HSE predicts that Pt on Al's site in AlSb [F-43m] has a distance from the Pt atom to its nearest neighbour, Sb (charge +1) of 2.58 Å, a displacement of the Pt atom from the lattice site (charge +1) of 0.20 Å, a distance from the Pt atom to its nearest neighbour, Sb (charge 0) of 2.60 Å, a displacement of the Pt atom from the lattice site (charge 0) of 0.17 Å, a distance from the Pt atom to its nearest neighbour, Sb (charge -1) of 2.59 Å and a displacement of the Pt atom from the lattice site (charge -1) of 0.07 Å.